r2SCAN meta-GGA run on Nb2CaO6 (Pbcn, no. 60) finished: magnetic moment = 0.0 μB/atom
PBEsol, for one domain at 0 K run on TiSe2O6 (P21, no. 4) finished: size of the longitudinal piezoelectric coefficient d along c = 0.0 pC/N
r²SCAN, from the optical spectrum run on Pb3In2Zr3C2 (R-3m, no. 166) finished: plasma energy of the free electrons = 5.11 eV
harmonic phonons (r²SCAN+U, with PBEsol+U's Born charges) run on CoCuLi2O4 (Imma, no. 74) finished: lowest optical phonon at Γ (negative if imaginary) by r2SCAN+U = 206 cm⁻¹, highest phonon at Γ without the LO shift by r2SCAN+U = 591 cm⁻¹, lowest phonon among the waves that double the cell (negative if imaginary) by r2SCAN+U = 114 cm⁻¹, most imaginary phonon (negative, or 0 if there is none) by r2SCAN+U = 0 cm⁻¹, top of the phonon spectrum by r2SCAN+U = 633 cm⁻¹, mean phonon frequency by r2SCAN+U = 396 cm⁻¹